{"formula": "BaInGa3", "sg": "I-4m2", "case": "biaxially strained by +3% in the (001) plane", "xc": "DFT-PBEsol", "D(E) averaged from about 0.2 eV below to about 0.2 eV above E_F [states/eV per atom]": 0.301, "E_strain [meV/atom]": 8.941, "average in-plane stress (σ_xx + σ_yy)/2 (tensile > 0) [GPa]": 1.968}
{"formula": "BaRuAs", "sg": "P4/nmm", "case": "-1% biaxial strain in the (001) plane", "xc": "LDA+SOC", "D(E) averaged from about 0.2 eV below to about 0.2 eV above E_F [states/eV per atom]": 0.695}
{"formula": "CSi7", "sg": "P-4m2", "xc": "GFN1-xTB (tight binding)", "D(E) averaged from about 0.2 eV below to about 0.2 eV above E_F [states/eV per atom]": 0.041}
{"formula": "VB2", "sg": "R-3m", "case": "ε_[0001] = -0.8%, uniaxial", "xc": "DFT-HSE06", "D(E) averaged from about 0.2 eV below to about 0.2 eV above E_F [states/eV per atom]": 0.129, "E_strain [meV/atom]": 0.927, "uniaxial stress (+ tensile, − compressive) [GPa]": -4.922}
{"formula": "Ti2RhPtIn2", "sg": "P-6m2", "xc": "DFT (LDA)", "D(E) averaged from about 0.2 eV below to about 0.2 eV above E_F [states/eV per atom]": 0.497}
{"formula": "TiTaCu", "sg": "P4/nmm", "case": "lattice parameters set to TiWCu values", "xc": "vdW-DF2", "D(E) averaged from about 0.2 eV below to about 0.2 eV above E_F [states/eV per atom]": 0.962}
{"formula": "3R-TaS2", "case": "+2% (0001) biaxial strain, out-of-plane dimension fixed", "xc": "HSE06+D3(BJ)", "D(E) averaged from about 0.2 eV below to about 0.2 eV above E_F [states/eV per atom]": 0.623, "average Fermi velocity [10⁵ m/s]": 3.289, "E_strain [meV/atom]": 13.35, "average in-plane stress (σ_xx + σ_yy)/2 (tensile > 0) [GPa]": 5.682}
{"formula": "alpha-Pt2Si", "xc": "DFT-PBEsol", "D(E) averaged from about 0.2 eV below to about 0.2 eV above E_F [states/eV per atom]": 0.249, "average Fermi velocity [10⁵ m/s]": 10.48}